Relaxed structures from a DFT study of Sb on B's site at the coherent twin boundary on (111) in BP (F-43m); a rotation twin

They can include metastable forms, forms that only their symmetry keeps from distorting, and reference structures, such as a clean host or a free molecule. Many lattices were held, and may come from another functional. Learned potentials proposed many of the starting structures, and made any amorphous part.

A periodic cell with the fault and a point defect at one site (167 B, 168 P and 1 Sb atoms), relaxed in r2SCAN:
336
Lattice="9.6139 -5.5506 0 0 11.1011 0 0 0 36.678" pbc="T T T"
P 4.805 -2.775 1.924
P 8.011 -2.775 1.929
P 0 0.001 1.931
P 3.203 0 1.931
P 6.407 0.001 1.924
P 9.613 -0.001 1.924
P 1.602 2.775 1.931
P 4.806 2.775 1.929
P 8.012 2.776 1.924
P 3.205 5.549 1.924
P 6.41 5.552 1.924
P 1.602 8.326 1.929
B 6.406 -3.698 2.576
B 1.602 -0.923 2.587
B 4.807 -0.926 2.579
B 8.008 -0.924 2.576
B 0.001 1.849 2.587
B 3.203 1.849 2.586
B 6.411 1.852 2.576
B 1.602 4.626 2.579
B 4.81 4.627 2.576
B 8.01 4.625 2.579
B 0 7.398 2.576
B 3.204 7.397 2.576
P 4.808 -0.928 4.538
P 8.004 -0.923 4.533
P 6.414 1.852 4.533
P 1.601 4.626 4.538
P 4.812 4.627 4.533
P 8.009 4.623 4.539
P -0.001 7.393 4.534
P 3.204 7.392 4.533
P 6.403 7.403 4.534
P 9.613 -3.701 4.551
P 3.205 1.849 4.55
P 1.601 10.174 4.551
B 6.408 -1.852 5.196
B 9.603 -1.843 5.181
B 1.602 0.924 5.221
B 4.818 0.927 5.181
B 8.01 0.924 5.19
B 3.213 3.707 5.181
B 6.409 3.699 5.197
B 9.61 3.687 5.183
B 1.601 6.473 5.197
B 4.806 6.474 5.19
B 8 6.478 5.183
B 3.206 9.236 5.181
P 9.594 -1.829 7.132
P 4.834 0.925 7.131
P 3.22 3.721 7.131
P 9.602 3.673 7.134
P 7.983 6.476 7.134
P 3.215 9.22 7.132
P 6.407 -1.853 7.162
P 1.602 0.923 7.208
P 8.01 0.924 7.152
P 6.407 3.697 7.163
P 1.6 6.472 7.162
P 4.807 6.472 7.152
B 8.011 -2.78 7.812
B 3.268 -0.043 7.755
B 6.419 -0.003 7.817
B 9.606 0.009 7.818
B 1.599 2.849 7.756
B 4.801 2.77 7.811
B 8.004 2.763 7.818
B 6.397 5.547 7.818
B 9.552 5.513 7.76
B 3.209 5.557 7.818
B 1.6 8.325 7.812
B 4.812 8.311 7.818
P 3.603 -0.242 9.651
P 1.594 3.236 9.652
P 9.251 5.339 9.671
P 8.009 -2.78 9.798
P 6.46 -0.011 9.81
P 9.593 0.048 9.809
P 7.978 2.733 9.809
P 4.801 2.77 9.797
P 6.359 5.539 9.809
P 3.223 5.596 9.81
P 1.599 8.323 9.798
P 4.84 8.279 9.809
Sb 1.628 0.936 10.402
B 6.415 -1.859 10.469
B 9.562 -1.774 10.473
B 4.895 0.921 10.473
B 8.012 0.926 10.479
B 9.57 3.622 10.474
B 6.399 3.692 10.468
B 3.247 3.775 10.472
B 1.6 6.482 10.469
B 4.81 6.471 10.479
B 7.924 6.474 10.474
B 3.247 9.164 10.473
P 6.416 -1.857 12.434
P 9.609 -1.841 12.439
P 4.815 0.919 12.439
P 8.01 0.923 12.441
P 3.204 3.707 12.438
P 6.401 3.694 12.434
P 9.605 3.691 12.439
P 1.602 6.482 12.434
P 4.806 6.472 12.441
P 8 6.47 12.44
P 3.211 9.24 12.439
P 1.599 0.922 12.809
B 9.568 -3.677 13.149
B 4.812 -0.932 13.092
B 8.008 -0.925 13.099
B 6.41 1.848 13.098
B 9.612 1.846 13.099
B 3.247 1.873 13.15
B 1.601 4.63 13.092
B 4.807 4.624 13.098
B 8.005 4.619 13.093
B 3.205 7.395 13.099
B 6.406 7.399 13.099
B 1.602 10.122 13.149
P 9.588 -3.687 15.099
P 4.81 -0.928 15.058
P 8.008 -0.924 15.064
P 3.229 1.863 15.099
P 6.411 1.85 15.064
P 1.602 4.628 15.058
P 4.809 4.625 15.064
P 8.008 4.622 15.058
P 0 7.396 15.064
P 3.205 7.396 15.064
P 6.406 7.401 15.064
P 1.602 10.145 15.099
B 7.993 -2.765 15.741
B 3.21 -0.005 15.72
B 6.408 0 15.715
B 9.613 -0.002 15.715
B 1.602 2.781 15.72
B 4.824 2.784 15.74
B 8.013 2.774 15.715
B 3.205 5.548 15.715
B 9.608 5.546 15.72
B 6.409 5.551 15.715
B 1.603 8.303 15.741
B 4.805 8.325 15.715
P 4.806 -2.775 17.679
P 8.003 -2.77 17.692
P 3.207 -0.002 17.682
P 6.409 0.001 17.679
P 1.602 2.778 17.682
P 4.816 2.78 17.692
P 8.013 2.776 17.679
P 0 5.549 17.678
P 3.205 5.549 17.679
P 9.611 5.549 17.682
P 6.41 5.551 17.678
P 1.603 8.316 17.692
B 8.01 -4.624 18.335
B 6.404 -1.847 18.339
B 9.612 -1.849 18.335
B 1.602 0.925 18.33
B 4.809 0.926 18.335
B 8.012 0.925 18.331
B 3.207 3.701 18.335
B 6.415 3.704 18.339
B 1.603 6.469 18.339
B 4.807 6.476 18.331
B 0 9.249 18.335
B 3.205 9.249 18.335
P 8.011 -4.624 20.295
P 3.205 -1.85 20.295
P 6.406 -1.847 20.297
P 1.603 0.926 20.292
P 4.808 0.926 20.295
P 8.012 0.926 20.292
P 0 3.702 20.295
P 3.205 3.702 20.295
P 6.413 3.703 20.297
P 1.603 6.473 20.297
P 4.807 6.477 20.292
P 0 9.252 20.295
B 6.409 -3.698 20.946
B 1.603 -0.924 20.946
B 4.806 -0.923 20.95
B 8.011 -0.923 20.947
B 0 1.852 20.946
B 3.205 1.852 20.946
B 6.41 1.852 20.946
B 1.603 4.625 20.95
B 4.808 4.627 20.947
B 8.013 4.628 20.949
B 0.001 7.401 20.946
B 3.205 7.401 20.946
P 6.409 -3.698 22.907
P 1.603 -0.923 22.907
P 4.807 -0.922 22.908
P 8.012 -0.922 22.907
P 0.001 1.852 22.906
P 3.205 1.852 22.907
P 6.41 1.853 22.906
P 1.603 4.627 22.908
P 4.808 4.628 22.907
P 8.013 4.628 22.908
P 0 7.402 22.906
P 3.205 7.402 22.906
B 4.807 -2.773 23.559
B 8.012 -2.773 23.559
B 0.001 0.003 23.56
B 3.204 0.003 23.56
B 6.409 0.003 23.559
B 1.603 2.777 23.56
B 4.808 2.778 23.559
B 8.012 2.778 23.559
B 0 5.553 23.559
B 3.205 5.553 23.559
B 6.41 5.553 23.559
B 1.603 8.328 23.558
P 4.807 -2.773 25.518
P 8.012 -2.772 25.518
P 0.001 0.003 25.518
P 3.205 0.003 25.518
P 6.41 0.003 25.518
P 1.603 2.778 25.519
P 4.808 2.778 25.518
P 8.012 2.778 25.518
P 0 5.553 25.518
P 3.205 5.553 25.518
P 6.41 5.554 25.518
P 1.603 8.328 25.517
B 8.012 -4.622 26.172
B 3.205 -1.848 26.171
B 6.409 -1.847 26.171
B 1.603 0.928 26.173
B 4.807 0.928 26.172
B 8.012 0.928 26.172
B 0 3.703 26.172
B 3.205 3.703 26.172
B 6.41 3.703 26.172
B 1.603 6.478 26.172
B 4.807 6.479 26.172
B 0.001 9.254 26.171
P 8.012 -4.622 28.155
P 3.205 -1.847 28.155
P 6.409 -1.847 28.154
P 1.603 0.928 28.155
P 4.807 0.928 28.155
P 8.012 0.928 28.155
P 0 3.703 28.155
P 3.205 3.703 28.155
P 6.41 3.704 28.155
P 1.603 6.479 28.155
P 4.807 6.479 28.155
P 0 9.254 28.155
B 4.807 -2.772 28.812
B 8.012 -2.772 28.812
B 0 0.003 28.812
B 3.205 0.003 28.812
B 6.41 0.003 28.812
B 1.603 2.779 28.813
B 4.807 2.779 28.812
B 8.012 2.778 28.812
B 0 5.554 28.812
B 3.205 5.554 28.812
B 6.409 5.554 28.812
B 1.603 8.329 28.812
P 4.807 -2.772 30.769
P 8.012 -2.772 30.769
P 0 0.003 30.769
P 3.205 0.003 30.769
P 6.409 0.003 30.769
P 1.602 2.778 30.77
P 4.807 2.778 30.769
P 8.012 2.778 30.769
P 0 5.553 30.769
P 3.205 5.553 30.769
P 6.409 5.553 30.769
P 1.602 8.329 30.769
B 6.409 -3.698 31.421
B 1.602 -0.922 31.421
B 4.807 -0.922 31.421
B 8.012 -0.922 31.421
B 0 1.853 31.421
B 3.205 1.853 31.422
B 6.409 1.853 31.421
B 1.602 4.628 31.422
B 4.807 4.628 31.421
B 8.012 4.628 31.422
B 0 7.404 31.421
B 3.205 7.404 31.421
P 6.409 -3.698 33.381
P 1.602 -0.922 33.381
P 4.807 -0.923 33.381
P 8.012 -0.923 33.381
P 0 1.852 33.381
P 3.204 1.852 33.381
P 6.409 1.853 33.381
P 1.602 4.628 33.381
P 4.807 4.628 33.381
P 8.011 4.628 33.381
P 0 7.404 33.381
P 3.204 7.403 33.381
B 8.012 -4.623 34.033
B 3.204 -1.848 34.033
B 6.409 -1.848 34.033
B 1.602 0.927 34.034
B 4.806 0.927 34.033
B 8.011 0.927 34.033
B 0 3.702 34.033
B 3.204 3.702 34.033
B 6.409 3.703 34.033
B 1.602 6.478 34.033
B 4.807 6.478 34.033
B 0 9.254 34.033
P 8.012 -4.624 35.993
P 3.204 -1.848 35.993
P 6.409 -1.849 35.993
P 1.602 0.927 35.995
P 4.806 0.927 35.993
P 8.011 0.927 35.992
P 0 3.701 35.993
P 3.204 3.701 35.993
P 6.409 3.702 35.993
P 1.602 6.477 35.993
P 4.807 6.477 35.992
P 0 9.253 35.993
B 4.806 -2.774 36.644
B 8.012 -2.774 36.647
B 0 0.001 36.648
B 3.204 0.001 36.647
B 6.408 0.002 36.644
B 1.602 2.776 36.647
B 4.806 2.776 36.647
B 8.012 2.777 36.644
B -0.001 5.551 36.644
B 3.204 5.551 36.644
B 6.41 5.552 36.644
B 1.602 8.328 36.647

A periodic cell with the fault and a point defect at one site (167 B, 168 P and 1 Sb atoms), relaxed in r2SCAN:
336
Lattice="9.6139 -5.5506 0 0 11.1011 0 0 0 36.678" pbc="T T T"
P 8.003 -2.78 1.924
P 3.196 -0.003 1.926
P 6.401 -0.003 1.922
P 9.606 -0.007 1.919
P 1.595 2.771 1.926
P 4.799 2.772 1.925
P 8.004 2.771 1.92
P 3.197 5.546 1.922
P 6.401 5.548 1.92
P 9.606 5.547 1.927
P 1.593 8.323 1.924
P 4.796 8.324 1.919
B 9.608 -3.704 2.581
B 4.799 -0.928 2.575
B 8.002 -0.929 2.572
B 3.196 1.846 2.582
B 6.403 1.848 2.574
B 9.606 1.841 2.569
B 1.595 4.622 2.575
B 4.801 4.623 2.574
B 8.002 4.621 2.574
B 3.195 7.396 2.572
B 6.396 7.4 2.569
B 1.595 10.174 2.581
P 9.603 -3.704 4.544
P 4.8 -0.929 4.535
P 7.999 -0.928 4.53
P 3.196 1.846 4.546
P 6.405 1.849 4.533
P 9.604 1.836 4.524
P 1.595 4.623 4.535
P 4.803 4.624 4.533
P 7.999 4.62 4.533
P 3.194 7.393 4.53
P 6.391 7.401 4.525
P 1.593 10.17 4.544
B 6.4 -1.854 5.191
B 9.6 -1.848 5.182
B 1.593 0.921 5.213
B 4.808 0.924 5.182
B 8.002 0.917 5.186
B 3.203 3.703 5.182
B 6.4 3.696 5.197
B 9.603 3.678 5.168
B 1.593 6.471 5.191
B 4.794 6.473 5.186
B 7.986 6.479 5.169
B 3.199 9.239 5.182
P 9.596 -1.836 7.136
P 4.822 0.924 7.136
P 8.002 0.914 7.147
P 3.211 3.715 7.135
P 9.593 3.662 7.114
P 4.791 6.475 7.147
P 7.967 6.478 7.115
P 3.207 9.23 7.136
P 6.402 -1.855 7.156
P 1.591 0.92 7.196
P 6.401 3.697 7.165
P 1.594 6.473 7.156
B 9.527 5.502 7.731
B 8.008 -2.779 7.804
B 3.246 -0.026 7.765
B 6.411 -0.008 7.814
B 9.603 0.006 7.814
B 1.6 2.826 7.765
B 4.796 2.77 7.811
B 7.997 2.755 7.815
B 6.384 5.55 7.815
B 3.198 5.558 7.814
B 1.596 8.326 7.804
B 4.806 8.315 7.814
P 8.982 5.186 9.536
P 3.498 -0.153 9.701
P 1.616 3.107 9.7
P 8.013 -2.78 9.79
P 6.447 -0.017 9.809
P 9.591 0.042 9.806
P 7.968 2.719 9.804
P 4.8 2.772 9.8
P 6.338 5.542 9.804
P 3.208 5.592 9.809
P 1.598 8.329 9.79
P 4.831 8.286 9.806
Sb 1.422 0.821 10.403
B 6.413 -1.861 10.465
B 9.582 -1.786 10.466
B 4.882 0.926 10.475
B 8 0.904 10.476
B 9.562 3.603 10.468
B 6.39 3.69 10.468
B 3.242 3.765 10.474
B 1.595 6.485 10.465
B 4.782 6.477 10.476
B 7.901 6.48 10.468
B 3.244 9.192 10.466
P 6.42 -1.853 12.431
P 3.215 -1.85 12.437
P 4.825 0.924 12.442
P 8.015 0.925 12.437
P 0.006 3.71 12.437
P 3.213 3.716 12.442
P 6.405 3.698 12.431
P 9.612 3.702 12.431
P 1.606 6.487 12.431
P 4.809 6.479 12.437
P 8.012 6.473 12.431
P 1.631 0.942 12.792
B 6.415 -3.698 13.094
B 4.819 -0.926 13.092
B 8.016 -0.922 13.097
B 6.419 1.853 13.098
B 1.608 4.636 13.092
B 4.814 4.632 13.098
B 8.01 4.624 13.088
B 0.005 7.405 13.094
B 3.21 7.403 13.097
B 9.585 -3.676 13.152
B 3.262 1.884 13.157
B 1.609 10.139 13.152
P 6.415 -3.696 15.061
P 9.599 -3.682 15.099
P 4.817 -0.923 15.058
P 8.017 -0.921 15.063
P 3.243 1.872 15.104
P 6.42 1.856 15.064
P 1.61 4.633 15.058
P 4.817 4.632 15.064
P 8.017 4.628 15.055
P 0.007 7.403 15.06
P 3.211 7.403 15.063
P 1.611 10.153 15.1
B 4.814 -2.772 15.714
B 8.003 -2.762 15.739
B 0.003 0.001 15.72
B 3.219 0.002 15.722
B 6.417 0.005 15.714
B 1.612 2.786 15.723
B 4.835 2.792 15.745
B 8.021 2.78 15.713
B 0.007 5.554 15.714
B 3.213 5.554 15.714
B 6.418 5.556 15.714
B 1.61 8.312 15.739
P 4.815 -2.771 17.677
P 8.012 -2.766 17.691
P 0.006 0.003 17.681
P 3.217 0.004 17.683
P 6.417 0.005 17.678
P 1.612 2.784 17.683
P 4.826 2.786 17.695
P 8.021 2.781 17.677
P 0.008 5.555 17.677
P 3.213 5.555 17.678
P 6.419 5.556 17.678
P 1.611 8.321 17.691
B 8.018 -4.62 18.334
B 3.213 -1.848 18.334
B 6.412 -1.843 18.338
B 1.611 0.93 18.329
B 4.818 0.931 18.335
B 8.02 0.93 18.33
B 0.007 3.706 18.334
B 3.216 3.707 18.335
B 6.424 3.709 18.34
B 1.61 6.475 18.338
B 4.815 6.48 18.33
B 0.008 9.254 18.334
P 8.019 -4.621 20.294
P 3.213 -1.847 20.294
P 6.414 -1.845 20.296
P 1.61 0.929 20.291
P 4.816 0.929 20.295
P 8.019 0.93 20.291
P 0.007 3.705 20.294
P 3.213 3.706 20.295
P 6.421 3.707 20.297
P 1.61 6.477 20.296
P 4.815 6.48 20.291
P 0.007 9.255 20.294
B 6.416 -3.696 20.945
B 1.61 -0.921 20.944
B 4.813 -0.92 20.948
B 8.018 -0.92 20.945
B 0.007 1.854 20.945
B 3.212 1.854 20.944
B 6.418 1.855 20.946
B 1.61 4.628 20.948
B 4.816 4.63 20.946
B 8.021 4.631 20.949
B 0.007 7.404 20.945
B 3.212 7.404 20.945
P 6.415 -3.697 22.905
P 1.609 -0.922 22.905
P 4.812 -0.922 22.907
P 8.017 -0.921 22.905
P 0.006 1.853 22.905
P 3.211 1.853 22.905
P 6.416 1.854 22.906
P 1.608 4.628 22.907
P 4.814 4.629 22.906
P 8.019 4.629 22.907
P 0.006 7.404 22.905
P 3.211 7.403 22.905
B 4.813 -2.773 23.558
B 8.017 -2.772 23.557
B 0.007 0.003 23.558
B 3.21 0.003 23.558
B 6.415 0.003 23.558
B 1.608 2.778 23.558
B 4.813 2.778 23.557
B 8.018 2.778 23.558
B 0.005 5.553 23.558
B 3.211 5.553 23.558
B 6.415 5.554 23.558
B 1.608 8.329 23.557
P 4.811 -2.773 25.516
P 8.016 -2.773 25.515
P 0.005 0.003 25.516
P 3.209 0.003 25.516
P 6.413 0.002 25.516
P 1.606 2.778 25.516
P 4.811 2.778 25.515
P 8.016 2.778 25.516
P 0.004 5.553 25.516
P 3.209 5.553 25.516
P 6.414 5.553 25.516
P 1.607 8.328 25.515
B 8.015 -4.623 26.169
B 3.208 -1.848 26.169
B 6.413 -1.848 26.169
B 1.606 0.927 26.17
B 4.81 0.927 26.169
B 8.015 0.927 26.17
B 0.004 3.702 26.169
B 3.208 3.703 26.169
B 6.413 3.702 26.169
B 1.606 6.478 26.169
B 4.811 6.478 26.17
B 0.004 9.253 26.17
P 8.013 -4.624 28.152
P 3.206 -1.849 28.152
P 6.411 -1.849 28.152
P 1.604 0.927 28.153
P 4.808 0.926 28.152
P 8.013 0.926 28.153
P 0.001 3.702 28.152
P 3.206 3.702 28.152
P 6.41 3.701 28.152
P 1.603 6.477 28.152
P 4.808 6.477 28.153
P 0.001 9.252 28.152
B 4.808 -2.774 28.81
B 8.012 -2.774 28.809
B 0.001 0.001 28.81
B 3.205 0.001 28.81
B 6.41 0.001 28.809
B 1.603 2.777 28.81
B 4.808 2.776 28.809
B 8.012 2.776 28.81
B 0.001 5.552 28.809
B 3.205 5.552 28.809
B 6.41 5.552 28.809
B 1.603 8.327 28.81
P 9.612 -5.551 30.766
P 4.806 -2.775 30.766
P 8.01 -2.775 30.766
P 3.203 0 30.766
P 6.408 0 30.766
P 9.612 0 30.766
P 1.601 2.775 30.766
P 4.805 2.775 30.766
P 8.01 2.775 30.766
P 3.203 5.551 30.766
P 6.408 5.55 30.766
P 1.601 8.326 30.766
B 9.612 -3.701 31.418
B 1.6 -0.925 31.418
B 4.805 -0.925 31.418
B 8.01 -0.925 31.418
B 6.407 1.85 31.418
B 3.203 1.85 31.418
B 9.612 1.85 31.418
B 1.601 4.626 31.418
B 4.805 4.625 31.418
B 8.01 4.625 31.418
B 3.203 7.401 31.418
B 6.407 7.401 31.418
P 9.61 -3.702 33.377
P 4.803 -0.926 33.378
P 8.008 -0.927 33.377
P 3.2 1.849 33.378
P 6.405 1.849 33.377
P 9.61 1.849 33.378
P 1.598 4.624 33.378
P 4.802 4.624 33.377
P 8.007 4.624 33.378
P 3.2 7.4 33.377
P 6.405 7.399 33.377
P 1.598 10.175 33.378
B 6.405 -1.852 34.03
B 9.61 -1.853 34.029
B 1.598 0.924 34.031
B 4.802 0.924 34.03
B 8.007 0.923 34.029
B 3.2 3.699 34.03
B 6.404 3.699 34.029
B 9.609 3.699 34.03
B 1.598 6.475 34.03
B 4.802 6.474 34.029
B 8.007 6.474 34.03
B 3.2 9.25 34.029
P 6.403 -1.853 35.989
P 9.608 -1.854 35.989
P 1.596 0.922 35.991
P 4.8 0.923 35.989
P 8.005 0.922 35.988
P 3.198 3.697 35.99
P 6.403 3.698 35.989
P 9.607 3.698 35.989
P 1.596 6.473 35.989
P 4.8 6.473 35.988
P 8.006 6.473 35.989
P 3.197 9.249 35.989
B 8.006 -2.779 36.642
B 3.198 -0.002 36.643
B 6.402 -0.003 36.641
B 9.607 -0.005 36.639
B 1.596 2.772 36.643
B 4.8 2.772 36.643
B 8.005 2.772 36.64
B 3.198 5.547 36.64
B 6.403 5.548 36.64
B 9.607 5.548 36.644
B 1.595 8.324 36.642
B 4.799 8.324 36.639

A periodic cell with the fault and a point defect at one site (167 B, 168 P and 1 Sb atoms), relaxed in r2SCAN:
336
Lattice="9.6139 -5.5506 0 0 11.1011 0 0 0 36.678" pbc="T T T"
P 4.808 -2.776 1.921
P 8.013 -2.775 1.926
P 0.002 0.001 1.927
P 3.206 0 1.928
P 6.411 0.001 1.921
P 1.603 2.775 1.927
P 4.809 2.775 1.925
P 8.016 2.777 1.92
P 3.206 5.548 1.919
P 0.001 5.55 1.922
P 6.411 5.552 1.922
P 1.605 8.326 1.925
B 6.409 -3.699 2.574
B 1.604 -0.923 2.582
B 4.81 -0.926 2.575
B 8.011 -0.924 2.574
B 0.003 1.85 2.583
B 3.205 1.85 2.582
B 6.416 1.853 2.57
B 1.604 4.626 2.576
B 4.811 4.625 2.572
B 8.013 4.626 2.576
B 0.003 7.399 2.572
B 3.207 7.395 2.57
P 6.407 -3.699 4.533
P 1.605 -0.928 4.545
P 4.813 -0.928 4.534
P 8.01 -0.924 4.533
P 0.003 1.849 4.547
P 3.209 1.85 4.545
P 6.421 1.853 4.526
P 1.604 4.626 4.536
P 4.814 4.625 4.53
P 8.012 4.624 4.536
P 0.004 7.396 4.53
P 3.208 7.39 4.526
B 6.413 -1.852 5.197
B 9.609 -1.845 5.182
B 1.606 0.924 5.216
B 4.826 0.931 5.17
B 8.018 0.926 5.186
B 3.213 3.706 5.182
B 6.413 3.699 5.192
B 1.606 6.474 5.191
B 4.81 6.47 5.186
B 8.005 6.477 5.182
B 0 9.242 5.182
B 3.21 9.232 5.17
P 9.602 -1.833 7.136
P 4.846 0.929 7.116
P 8.021 0.925 7.148
P 3.217 3.717 7.135
P 9.606 3.681 7.135
P 4.812 6.466 7.148
P 7.991 6.476 7.136
P 3.22 9.214 7.116
P 6.412 -1.852 7.164
P 1.609 0.921 7.2
P 6.411 3.697 7.157
P 1.605 6.474 7.157
B 3.288 -0.049 7.734
B 8.017 -2.78 7.811
B 6.429 0 7.815
B 1.599 2.83 7.765
B 4.804 2.773 7.805
B 8.009 2.765 7.814
B 6.402 5.545 7.814
B 9.566 5.525 7.765
B 0.001 5.56 7.814
B 3.211 5.557 7.814
B 1.602 8.327 7.805
B 4.817 8.308 7.815
P 3.818 -0.357 9.545
P 1.583 3.121 9.697
P 9.312 5.394 9.7
P 8.014 -2.778 9.799
P 6.476 -0.008 9.805
P 9.605 0.045 9.808
P 7.984 2.736 9.806
P 4.8 2.772 9.79
P 6.368 5.535 9.808
P 3.224 5.592 9.807
P 1.601 8.33 9.791
P 4.847 8.271 9.804
Sb 1.771 0.835 10.394
B 6.424 -1.86 10.468
B 9.57 -1.782 10.474
B 4.913 0.93 10.468
B 8.032 0.927 10.476
B 9.571 3.64 10.466
B 6.401 3.691 10.464
B 3.233 3.766 10.466
B 1.605 6.486 10.464
B 4.818 6.456 10.476
B 7.932 6.477 10.474
B 3.252 9.154 10.468
P 3.207 -1.851 12.431
P 6.414 -1.854 12.431
P 9.605 -1.835 12.441
P 4.807 0.921 12.431
P 8.009 0.928 12.437
P 3.199 3.709 12.436
P 6.398 3.697 12.43
P 9.602 3.699 12.436
P 1.599 6.485 12.43
P 4.803 6.474 12.437
P 7.994 6.474 12.441
P 1.578 0.937 12.786
B 4.809 -0.927 13.088
B 8.004 -0.919 13.098
B 3.235 1.873 13.15
B 6.404 1.851 13.093
B 9.609 1.851 13.096
B 1.597 4.634 13.092
B 4.802 4.627 13.096
B 8 4.624 13.091
B 3.2 7.403 13.094
B 6.4 7.402 13.098
B 1.596 10.136 13.149
B 9.558 -3.67 13.152
P 9.578 -3.68 15.1
P 4.803 -0.924 15.054
P 8.003 -0.92 15.063
P 3.221 1.867 15.098
P 6.405 1.853 15.06
P 9.609 1.851 15.062
P 1.596 4.631 15.057
P 4.803 4.628 15.062
P 8.002 4.626 15.057
P 3.199 7.401 15.06
P 6.4 7.404 15.063
P 1.595 10.152 15.097
B 7.985 -2.761 15.743
B 3.204 0 15.719
B 6.402 0.004 15.713
B 9.607 0.002 15.714
B 1.594 2.785 15.721
B 4.817 2.786 15.738
B 8.006 2.777 15.713
B 3.199 5.553 15.713
B 6.403 5.554 15.714
B 9.601 5.551 15.721
B 1.597 8.31 15.738
B 4.799 8.328 15.713
P 4.799 -2.772 17.677
P 7.995 -2.766 17.693
P 3.201 0.001 17.68
P 6.401 0.004 17.677
P 9.607 0.002 17.677
P 1.595 2.782 17.681
P 4.809 2.783 17.69
P 8.006 2.779 17.676
P 3.198 5.553 17.676
P 6.403 5.554 17.677
P 9.604 5.553 17.681
P 1.596 8.32 17.69
B 8.002 -4.621 18.334
B 6.396 -1.843 18.339
B 9.604 -1.846 18.335
B 1.595 0.928 18.329
B 4.802 0.929 18.334
B 8.005 0.928 18.329
B 3.2 3.705 18.333
B 6.408 3.706 18.337
B 9.607 3.701 18.333
B 1.596 6.473 18.337
B 4.8 6.479 18.329
B 3.198 9.252 18.334
P 8.004 -4.622 20.294
P 3.198 -1.847 20.294
P 6.399 -1.845 20.296
P 9.607 -1.846 20.294
P 1.596 0.928 20.29
P 4.801 0.928 20.294
P 8.005 0.928 20.29
P 3.198 3.704 20.293
P 6.406 3.705 20.295
P 9.607 3.703 20.293
P 1.596 6.476 20.295
P 4.8 6.479 20.291
B 6.402 -3.696 20.945
B 9.607 -3.697 20.944
B 1.596 -0.922 20.944
B 4.799 -0.921 20.949
B 8.004 -0.921 20.945
B 3.198 1.854 20.944
B 6.403 1.854 20.945
B 9.607 1.853 20.945
B 1.596 4.627 20.948
B 4.801 4.63 20.945
B 8.006 4.63 20.948
B 3.198 7.403 20.945
P 6.402 -3.697 22.905
P 9.608 -3.697 22.904
P 1.596 -0.921 22.904
P 4.8 -0.921 22.907
P 8.005 -0.921 22.905
P 3.198 1.854 22.904
P 6.403 1.854 22.905
P 9.607 1.853 22.905
P 1.596 4.628 22.906
P 4.801 4.629 22.905
P 8.006 4.629 22.906
P 3.199 7.404 22.905
B 9.608 -5.547 23.558
B 4.8 -2.772 23.558
B 8.005 -2.772 23.557
B 3.198 0.004 23.558
B 6.403 0.004 23.558
B 9.607 0.003 23.557
B 1.596 2.778 23.558
B 4.801 2.779 23.556
B 8.005 2.779 23.557
B 3.198 5.554 23.557
B 6.403 5.554 23.557
B 1.596 8.329 23.556
P 9.608 -5.547 25.516
P 4.801 -2.772 25.516
P 8.005 -2.771 25.515
P 3.198 0.004 25.516
P 6.403 0.004 25.516
P 9.608 0.004 25.516
P 1.596 2.779 25.516
P 4.801 2.779 25.515
P 8.005 2.779 25.516
P 3.199 5.555 25.516
P 6.403 5.554 25.516
P 1.596 8.33 25.515
B 8.006 -4.622 26.169
B 3.199 -1.846 26.169
B 6.403 -1.846 26.169
B 9.608 -1.847 26.169
B 1.596 0.929 26.17
B 4.801 0.929 26.169
B 8.006 0.929 26.17
B 3.199 3.704 26.169
B 6.403 3.704 26.169
B 9.608 3.704 26.169
B 1.596 6.479 26.169
B 4.801 6.479 26.17
P 8.006 -4.622 28.152
P 3.199 -1.846 28.152
P 6.404 -1.846 28.152
P 9.609 -1.846 28.152
P 1.597 0.929 28.153
P 4.802 0.929 28.152
P 8.006 0.929 28.153
P 3.199 3.704 28.152
P 6.404 3.704 28.152
P 9.609 3.704 28.152
P 1.597 6.48 28.152
P 4.802 6.479 28.153
B 9.609 -5.547 28.81
B 4.802 -2.771 28.81
B 8.007 -2.771 28.809
B 3.2 0.004 28.81
B 6.404 0.004 28.81
B 9.609 0.004 28.81
B 1.597 2.779 28.81
B 4.802 2.779 28.81
B 8.007 2.779 28.81
B 3.2 5.554 28.81
B 6.404 5.554 28.81
B 1.597 8.33 28.81
P 9.61 -5.547 30.766
P 4.804 -2.772 30.767
P 8.008 -2.772 30.766
P 3.201 0.003 30.766
P 6.406 0.004 30.767
P 9.61 0.004 30.767
P 1.599 2.779 30.766
P 4.803 2.779 30.766
P 8.008 2.779 30.767
P 3.201 5.554 30.767
P 6.406 5.554 30.767
P 1.599 8.33 30.766
B 6.406 -3.697 31.418
B 9.611 -3.697 31.419
B 1.599 -0.921 31.418
B 4.804 -0.922 31.419
B 8.009 -0.922 31.419
B 3.201 1.853 31.418
B 6.406 1.854 31.419
B 9.611 1.854 31.419
B 1.599 4.629 31.419
B 4.804 4.629 31.418
B 8.008 4.629 31.419
B 3.201 7.404 31.419
P 6.407 -3.697 33.378
P 9.612 -3.697 33.378
P 1.6 -0.922 33.378
P 4.805 -0.922 33.378
P 8.01 -0.922 33.378
P 3.202 1.853 33.378
P 6.407 1.853 33.378
P 9.612 1.854 33.378
P 1.6 4.628 33.378
P 4.805 4.628 33.378
P 8.009 4.628 33.378
P 3.203 7.404 33.378
B 8.01 -4.623 34.03
B 3.203 -1.847 34.03
B 6.408 -1.848 34.03
B 9.612 -1.848 34.03
B 1.601 0.928 34.031
B 4.805 0.928 34.03
B 8.01 0.928 34.03
B 3.203 3.702 34.03
B 6.407 3.703 34.03
B 9.613 3.704 34.03
B 1.6 6.479 34.03
B 4.805 6.478 34.03
P 8.012 -4.624 35.99
P 3.204 -1.848 35.99
P 6.409 -1.849 35.99
P 1.602 0.927 35.991
P 4.806 0.927 35.99
P 8.011 0.927 35.989
P 0 3.702 35.99
P 3.204 3.701 35.989
P 6.409 3.702 35.99
P 1.602 6.478 35.99
P 4.807 6.477 35.989
P 0 9.254 35.989
B 4.807 -2.774 36.641
B 8.012 -2.774 36.643
B 0 0.002 36.644
B 3.204 0.002 36.644
B 6.409 0.002 36.641
B 1.602 2.777 36.644
B 4.806 2.776 36.643
B 8.013 2.778 36.64
B 0 5.552 36.641
B 3.205 5.551 36.64
B 6.41 5.553 36.641
B 1.603 8.329 36.643
